At the hybrid DFT (HSE06) level, the (010) surface plane of Be2HgZnSe4 (Cm) (t_film = 7.7 Å) shows a mean distance to the nearest neighbour of 2.272 Å, a distance between the film's outermost nuclei of 6.779 Å and a shortest distance between two atoms of 2.165 Å.

According to rVV10, InAlCl6 (C2) has a formation energy of -1.50 eV/atom.

According to MS-B86bl, zirconium on the vanadium site (Zr_V) in CV2 (P-3m1) (on 1 of 18 sublattice sites) (remark: doubtful: it includes the strain energy of another functional's geometry) has a substitution energy of 0.98 eV.

According to PET-OMAD-S (machine-learned potential), the (11-20) surface plane of CaLaRh4In2 (P-6m2) (t_film = 4.5 Å) has a surface energy of 1.08 J/m2.

At the r2SCAN+SOC level, the (110) surface plane of LaZnAl (Pnma) (t_film = 7.9 Å) (remark: doubtful: it includes the strain energy of another functional's geometry) shows a surface energy of 1.32 J/m2.

At the DFT (LDA) level, MnFe3 (P4/mmm) shows a density of states within about 0.2 eV of the Fermi level of 1.176 states/eV per atom, a mean Fermi velocity of 2.318 10⁵ m/s, a spin polarisation near the Fermi level of 40.11 % and a largest spin moment on one atom of 2.206 μB.

At the HISS level, the (010) surface of LaYPt2 (Amm2) (5.7 Å film) shows a density of states within about 0.2 eV of the Fermi level of 0.667 states/eV per atom.

According to rev-vdW-DF2, a neutral sulfur-site vacancy (V_S) (next to 1 Ta) in a sheet of TaSnPtS6 (supercell of 27 atoms) (remark: doubtful) has a work function of 5.10 eV.

According to DFT (r2SCAN), iron on the nickel site (Fe_Ni) in Sc2Ni (Fd-3m) (on 1 of 8 sublattice sites) has a substitution energy of 1.47 eV.

At the rev-vdW-DF2 level, Cd substituting for In (6-fold site) in LaPdIn4 (P21/m) (1 in 16) shows a density of states within about 0.4 eV of the Fermi level of 0.364 states/eV per atom.

At the DFT (r2SCAN) level, Pb substituting for Mo in TiNbMo2 (P4/mmm) (1 in 16) shows a lattice constant a of 4.532 Å, a lattice constant c of 3.205 Å, a mean distance from the doped site to its 8 nearest neighbours of 2.875 Å and a change in volume per atom of 1.680 %.

At the DFT (r2SCAN) level, a neutral Rh-on-Sn antisite in LaRhNiSnSb (P4/nmm) (30-atom cell) shows a density of states within about 0.4 eV of the Fermi level of 0.683 states/eV per atom.

At the DFT (r2SCAN) level, the (110) surface plane of half-Heusler ScNiBi (F-43m) (t_film = 8.7 Å) shows an electron affinity of 3.65 eV.

According to N12, the (11-20) surface plane of PdNi5 (P-6m2) (t_film = 6.3 Å) has a work function of 4.28 eV.

According to DFT (r2SCAN), the (010) surface plane of TaRu6Ga5 (Cmmm) (t_film = 12.8 Å) has a work function of 4.69 eV.

According to DFT (LDA), iridium on the ruthenium site (Ir_Ru) in W2RuNi (P4/mmm) (on 1 of 8 sublattice sites) (remark: doubtful: it includes the strain energy of another functional's geometry) has a substitution energy of -0.54 eV.

At the DFT-PBEsol level, selenium on the sulfur site (Se_S) in Ag3SF2 (C2/m) (on 1 of 5 sublattice sites) shows a lattice constant a of 5.908 Å, a lattice constant b of 11.37 Å, a lattice constant c of 3.455 Å, a mean distance from the doped site to its 6 nearest neighbours of 2.565 Å and a change in volume per atom of 1.956 %.

At the hybrid DFT (HSE06) level, the (100) surface plane of YAg8 (I4/mmm) (t_film = 8.8 Å) shows a calculated band gap of 0.00 eV.

According to DFT (r2SCAN), a neutral Sc vacancy in Sc2SiO5 (I41/amd) (32-atom cell) has a net spin moment of the cell of 3 μB and a largest spin moment on one atom of 0.557 μB.

According to hybrid DFT (HSE06), aluminum on the gallium site (Al_Ga) in Ag2Ga2SSe3 (C2) (on 1 of 8 sublattice sites) has a calculated widest gap near the Fermi level of 1.768 eV and a calculated gap between filled and empty levels of 1.768 eV.

According to DFT (r2SCAN), neutral antisite indium on the lanthanum sublattice (In_La) (10-fold site) in La4Zn2In (R-3m) (28-atom cell, μ_i = μ_i(pure element)) has a formation energy of 0.13 eV.

According to DFT-PBEsol, Fe2NiGa (I4/mmm) has a density of states within about 0.4 eV of the Fermi level of 0.864 states/eV per atom, a spin polarisation near the Fermi level of -18.84 % and a largest spin moment on one atom of 2.176 μB.

According to hybrid DFT (HSE06), InSb2O4Cl (P4/mmm) has a median energy of the optical transitions of 7.076 eV.

At the DFT-PBEsol level, the (100) surface plane of Sr2Cu (I4/mcm) (t_film = 11.4 Å) (remark: doubtful: the cells may differ in a second way, such as a distortion that only some of them made, so their differences needn't come from the stated change) shows a work function of 2.49 eV.

At the PBEsol+DMFT level, the (11-20) surface of KLiMnCl6 (P312) (9.3 Å film) shows a largest lasting moment of a d shell in the paramagnet of 3.246 μB and a largest instantaneous moment of a d shell of 3.461 μB.

According to hybrid DFT (HSE06), a neutral tin-site vacancy (V_Sn) (site 2 of 3) in Ca2CoSn8 (P4/mmm) (supercell of 33 atoms) has a density of states within about 0.4 eV of the Fermi level of 0.383 states/eV per atom.

At the PET-OMAD-S (machine-learned potential) level, the (110) surface plane of MgGeN2 (I-42d) (t_film = 5.0 Å) shows a surface energy of 1.84 J/m2.

According to hybrid DFT (HSE06), neutral antisite zinc on the platinum sublattice (Zn_Pt) (site 1 of 3) in Pt5Zn3 (Cmmm) (supercell of 32 atoms) has a density of states within about 0.4 eV of the Fermi level of 0.326 states/eV per atom.

According to DFT (r2SCAN), the (10-10) surface plane of Cs2PbF6 (P-3m1) (t_film = 11.1 Å) has a calculated smallest direct gap of 4.560 eV.

According to HISS+SOC, Y2Sc5N7 (C2/m) has a calculated smallest direct gap of 2.093 eV and a hole mass (harmonic mean over directions) of 0.376 m_e.

According to DFT (r2SCAN), palladium on the silver site (Pd_Ag) (site 1 of 3) in Ag5Cu2 (R-3m) (on 1 of 20 sublattice sites) has a density of states within about 0.4 eV of the Fermi level of 0.259 states/eV per atom.

At the hybrid DFT (HSE06) level, NiPdPt6Ge4 (Pm) shows a volume of 15.1 Å³/atom.